rev-vdW-DF2 predicts that bilayer MoS2 (0° twist, sliding from AbA BcB to AbA CaC) (compressive normal stress of 8 GPa across the layers, letters run bottom to top, capital letters denote anions) (remark: the same calculation in r2SCAN+rVV10 missed its lab check; sensitive to the choice of valence shells) has a width of a shear domain wall (Frenkel-Kontorova model) of 1.98 nm.
PBEsol on HSE06 geometries gives a vacancy of N in Si2N2O [Cmc21] (charge -2, spin 1/2, about C1 symmetry, nucleus: Si with 1 O at 1.64 Å and 3 N at 1.68 to 1.75 Å, 3.24 Å from the atom with the most spin) (remark: the isotropic part lacks core polarization) an isotropic ²⁹Si hyperfine coupling a of -65.6 MHz and an axial ²⁹Si hyperfine coupling b (A∥ = a + 2b) of -2.96 MHz.
rev-vdW-DF2 predicts that dissociation of adsorbed AlH3F into adsorbed AlH2F and an adsorbed H atom on Al-terminated γ-TiAl(110) has a Al-H distance in the transition state (breaking bond) of 2.36 Å, a magnitude of the transition state's imaginary frequency (rigid slab) of 347 cm-1, a net Bader charge on the adsorbate in the transition state of -1.73 e and a zero-point correction to the forward barrier of -0.08 eV.
LAK on r2SCAN geometries predicts that an In atom (neighbours O at 2.02, 2.11, 2.12, 2.13 and 2.21 Å; nearest metal Ga at 3.01 Å; 2.69 Å from the defect) at interstitial H (charge 0; as H on metal; nearest metals In at 2.1 Å, In at 2.7 Å, In at 2.8 Å, Zn at 3.0 Å and In at 3.4 Å) in amorphous InGaZnO4 of low density (5.53 g/cm³) (remark: a learned potential made the glass; this form is never the stable one in HSE06) has a net s spin on the atom (in its PAW sphere) of -0.005 electrons, a net p spin on the atom (in its PAW sphere) of -0.006 electrons and a net d spin on the atom (in its PAW sphere) of -0.001 electrons.
RPBE gives O diffusion along the coincidence interface of Mo(110) with Ti-terminated TiN(111) (surface cell ratio 14:13, misorientation 0.8°, ε1 = 0.2% and ε2 = -2.7% in TiN) (remark: the same calculation in r2SCAN missed its lab check; an idealized interface) a segregation energy from its most stable site in bulk Mo (negative if bound) of -3.06 eV.
r2SCAN+rVV10 predicts that Si2H6 adsorbed on hydroxylated rutile SnO2(110), with 4.7 terminal OH and 4.7 bridging OH per nm² (coverage 0.78 per nm², reacted: split into 2 × SiH3 (on O), 1 Si-Si bond opened) (remark: not checked against measurements; electrons probably enter the slab's conduction band, so it's sensitive to the cell and method; depends on the slab's thickness; other products may be lower) has a reactive adsorption energy from the gas (negative if exothermic) of -1.15 eV.
RPBE//rev-vdW-DF2 predicts that the reaction MoH2(cyclo[CCHCHCHCH])(Cp)* → MoH2(Cp)* + cyclo[CCHCHCHCH]* on Mo(110) has an activation barrier from the adsorbed reactant of 0.79 eV.
r2SCAN+rVV10 predicts that wurtzite ZnO with Ga on 4.17% of the cation sites and compensating vacancies on 2.08% of the cation sites (stress-free, one quasi-random Zn45Ga2O48 cell) has an effective coordination number of Zn of 4.0, a mean bond length of Zn of 1.965 Å, an effective coordination number of Ga of 4.0, a mean bond length of Ga of 1.858 Å, an effective coordination number of O of 3.9 and a mean bond length of O of 1.959 Å.
r2SCAN-D4//PBE0-D3(BJ) gives the gas-phase reaction NbI4 → NbI3 + I (remark: not checked against measurements) a reaction enthalpy at 298 K of 278.4 kJ/mol.
r²SCAN predicts that interstitial B at the metastable form of the coincidence interface of IrAl(110) with O-terminated α-quartz SiO2(0001) (one solute per 1.27 nm² of interface, lattice-matched at 10:6 surface cells with a 0° twist, mismatch strain of 1.4% and -0.6% taken up by SiO2) (remark: this method missed its lab check; an idealized interface, with no sites tried inside the SiO2; the partner has distorted; the clean interface may be only metastable; the host has moments that may be an artifact; the conductor would break within itself first; the fracture surfaces are metastable; the bare oxygen-rich face may have a lower form) has a Rice-Wang change in the work of separation per solute atom (negative if embrittling) (solute on the IrAl fracture surface) of 0.22 eV and a change in the work of separation per area (solute on the IrAl fracture surface) of 0.03 J/m².
RPBE//rev-vdW-DF2 predicts that Al/Ni-terminated NiAl(110): Al(Me-amd)I2* -> AlI2* + Me-amd* (Me-amd: N,N'-dimethylacetamidinate) has an energy of the transition state relative to the gas-phase reactant of 0.66 eV.
r2SCAN+rVV10 predicts that anatase TiO2 ((112) film at -0.5% biaxial strain, space group C2/c) (remark: not checked against measurements) has a mean bond length of Ti of 1.943 Å, a shortest bond of Ti of 1.926 Å, an effective coordination number of Ti of 6, a largest displacement of Ti from its ideal site of 0.01 Å and a largest displacement of O from its ideal site of 0.01 Å.
ωB97M-V//ωB97X-D3(BJ) gives gaseous W(SiH2Br)Br4 a ground-state spin multiplicity of 2.
r2SCAN+rVV10//rev-vdW-DF2 predicts that the reaction MoF6* → MoF5* + F* on Si-terminated tetragonal MoSi2(112) precovered with 9.7 F per nm² (1.24 nm² cell) (remark: the same calculation in rev-vdW-DF2 missed its lab check on clean surfaces' barriers; the surface itself rearranges; the layer rearranges into a higher form than its reference, and a lower one may exist; an adsorbed state may be short-lived; it may split as it lands; the barrier may be too high, as the path starts above the reactants' lowest state; may include a further rebuilding of the surface) has a reverse activation barrier from the separately adsorbed products of 0.47 eV.
r2SCAN-D4//ωB97X-D3(BJ) predicts that an intermediate of the gas-phase ligand exchange WH2Cp2 + AlCl3 → WH2CpCl + AlCpCl2 (singlet, with both the old and the new bonds) (remark: not checked against measurements) has an enthalpy at 298 K relative to the separated reactants of 16.6 kJ/mol.
B2GP-PLYP-D3(BJ)//ωB97X-D3(BJ) predicts that the gas-phase dissociative electron attachment e⁻ + InH(OtBu) → In(OtBu) + H⁻ (remark: not checked against measurements) has a thermochemical threshold energy at 0 K of 0.23 eV.
HSE06 predicts that a vacancy of In in bixbyite In2O3 [Ia-3] (charge -2, spin 1/2, on the In site with 6 O at a mean 2.19 Å, about C1 symmetry, nucleus: In with 6 O at 2.13 to 2.23 Å, 4.71 Å from the atom with the most spin) (remark: this charge is never the stable one; the isotropic part lacks core polarization) has a principal ¹¹⁵In hyperfine value (smallest in size) of -17.5 MHz, a principal ¹¹⁵In hyperfine value (middle in size) of -20.4 MHz and a principal ¹¹⁵In hyperfine value (largest in size) of -20.6 MHz.
r2SCAN+rVV10//rev-vdW-DF2 predicts that the surface reaction SiHCH2CHCH2* → SiCH2CHCH2* + H* on the Si-terminated IrSi(011) surface (axes b < a < c) (remark: not checked against measurements) has a reaction energy (each species adsorbed separately) of 0.13 eV.
r2SCAN+rVV10 predicts that Ir2 cluster adsorbed on clean TaC(100) (energetically best mounded or standing shape) has a shortest Ir-Ir distance within the cluster of 2.29 Å, a shortest distance to a surface C atom of 1.94 Å, a net Bader charge on the cluster of -0.79 e, a net Hirshfeld spin moment on the cluster of 1.4 μB and an adhesion energy against the free cluster frozen in this shape (positive if bound) of 5.76 eV.
r2SCAN with HSE06 band edges gives Si on the N site (Si_N) in wurtzite GaN [P63mc] (remark: this method missed its lab check on levels) a zero phonon line (hole capture at charge -1) of 1.83 eV, a relaxation energy (hole capture at charge -1) of 0.47 eV, a mean phonon energy (hole capture at charge -1) of 60 meV, a lower bound on the Huang Rhys factor (hole capture at charge -1) of 7.7, a classical barrier to nonradiative capture (hole capture at charge -1) of 0.99 eV and an emission width at 300 K (hole capture at charge -1) of 0.43 eV.
DD-r2SCAN gives a substitutional technetium impurity at the gallium site in beta-Ga2O3 (6-fold O-coordinated Ga site, mean distance 2.00 Å, total magnetic moment 1 μB for q = +3 and 2 μB for q = +2, metastable configuration for q = +3) a mass-weighted displacement ΔQ between the charge states (+3/+2) of 2.54 amu^½ Å and a largest displacement of an atom between the charge states (+3/+2) of 0.14 Å.
r2SCAN+rVV10//rev-vdW-DF2 predicts that the reaction cyclo[CH(O)CHCHCHCHCH]* + O* → cyclo[CCHCH(O)CHCHCH]* + OH* on Rh(211) (remark: not checked against measurements; the slab's lower magnetic state isn't used) has a reaction energy (each species adsorbed separately) of 0.04 eV.
RPBE on r2SCAN geometries gives solute Ni atoms in Si2 Ti1 [Fddd] (element-rich limits at μ_i = μ_i(pure element) or where a vacancy formation energy reaches zero, other compounds neglected) (remark: the same calculation in r2SCAN missed its lab check) an equilibrium activation energy of diffusion by Si vacancies, from its most stable site (Ti-rich) of 1.96 eV and an equilibrium activation energy of diffusion by Si vacancies, from its most stable site (Si-rich) of 3.31 eV.
harmonic transition-state theory on optB88-vdW//rev-vdW-DF2 predicts that SiHF3* dissociation to SiF3* + H* on the NiSi(111) surface exposing both Ni and Si (remark: the same calculation in rev-vdW-DF2 missed its lab check on barriers) has a log10 of the forward rate constant in s⁻¹ (200 °C) of 7.0, a log10 of the forward rate constant in s⁻¹ (300 °C) of 7.8, a log10 of the forward rate constant in s⁻¹ (400 °C) of 8.3, a log10 of the backward rate constant in s⁻¹ (300 °C, per site at unit coverages) of -1.1 and a log10 of the reaction probability per collision from the gas (300 °C) of -4.9.
r²SCAN gives an O atom (neighbours Zn at 1.97 Å (which has 4 O), Zn at 2.03 Å (5 O), In at 2.21 Å (6 O), In at 2.22 Å (6 O); 3.74 Å from the defect) at an O vacancy (charge +2; the missing O was bonded to 3 In; nearest metals In at 2.1 Å, In at 2.3 Å, In at 2.9 Å, Zn at 2.9 Å and Zn at 3.1 Å) in amorphous In-Zn-O with In:Zn = 1:5 (remark: such values missed their lab check; a learned potential made the glass; includes a lasting rearrangement of the glass) a quadrupole coupling C_Q of ¹⁷O of -2.68 MHz and a field-gradient asymmetry η of 0.40.
LC-ωPBE-D3(BJ)/SMD//B3LYP-D4 predicts that Si-Ge bond breaking by H2F3⁻(aq) in SiGe modeled as a SiH2(GeH3)-GeH3 cluster (3 additional explicit water molecules, 1 M etchant, associative mechanism) (remark: this method missed its lab check; ωB97M-V's barriers for Ge and SiGe are far above those from measured etch rates) has a Gibbs energy barrier at 25 °C (largest rise from the reactants or any minimum reached first) of 112.2 kJ/mol and a log10 of the Eyring rate per bond in s⁻¹ (25 °C, 1 mol/L of etchant) of -6.9.
HSE06 on r2SCAN geometries gives a Zn atom (bonded to 5 O; to 4 O without the defect; 2.61 Å from the defect) at interstitial H (charge -1; as a hydroxyl; nearest metals In at 2.5 Å, In at 2.6 Å, Zn at 2.6 Å, Zn at 2.7 Å and In at 2.9 Å) in amorphous In-Ga-Zn oxide (In:Ga:Zn = 5:1:6) (remark: such values missed their lab check; a learned potential made the glass; it may ionize in a larger cell; metals trap two of the electrons, and in HSE06 such forms are almost never as stable as charge +1; includes a lasting rearrangement of the glass) a quadrupole coupling C_Q of ⁶⁷Zn of 18.6 MHz.
binary-encounter-Bethe (BEB) theory on Hartree-Fock orbitals with an ωB97M-V threshold predicts that gaseous Co(CO)2(NO)(NCMe) (name: (acetonitrile)dicarbonyl(nitrosyl)cobalt) (remark: not checked against measurements; its ionization threshold is unsure; Hartree-Fock's electronic state may differ from DFT's; spin-contaminated) has an electron-impact ionization rate coefficient (Maxwellian electrons, kT = 2 eV) of 4.1e-16 m³/s, an electron-impact ionization rate coefficient (Maxwellian electrons, kT = 3 eV) of 2.5e-15 m³/s, an electron-impact ionization rate coefficient (Maxwellian electrons, kT = 5 eV) of 1.5e-14 m³/s and an electron-impact ionization rate coefficient (Maxwellian electrons, kT = 10 eV) of 8.4e-14 m³/s.
PBEsol on rescaled r2SCAN geometries predicts that an isolated 2.24 nm thick (110) slab of W [Im-3m] (10-atomic-layer-thick film) (remark: not checked against measurements) has an excess energy over the bulk crystal (0 K) of 0.315 eV/atom and an excess energy per nominal surface area (0 K) of 3.58 J/m².
r²SCAN gives an H atom (neighbours Ga at 1.57 Å (which has 3 O); nearest O at 2.49 and 2.64 Å) at an O vacancy holding one H (charge 0; as H on metal; the missing O was bonded to 1 In and 2 Ga; nearest metals In at 2.0 Å, Zn at 2.2 Å, In at 3.1 Å, Ga at 3.2 Å and Ga at 3.2 Å) in amorphous indium gallium zinc oxide with an atomic ratio of In:Ga:Zn = 2:3:1 (remark: a learned potential made the glass; this form is never the stable one in HSE06) a net s spin on the atom (in its PAW sphere) of 0.001 electrons.
ωB97M-V//ωB97X-D3(BJ) predicts that gaseous Cu(acac)(CNMe) (name: (acetylacetonato)(methyl isocyanide)copper) has a Cu 3d share of the orbital emptied by vertical ionization of 48 %, a O 2p share of the orbital emptied by vertical ionization of 36 %, a C 2p share of the orbital emptied by vertical ionization of 8 % and a root-mean-square radius of the orbital emptied by vertical ionization of 1.8 Å.
PBE0-D3(BJ)//ωB97X-D3(BJ) predicts that dissociative electron attachment to gas-phase SnCl3(OH) forming OH⁻ and SnCl3 (remark: not checked against measurements) has a thermochemical threshold energy at 0 K of 1.86 eV.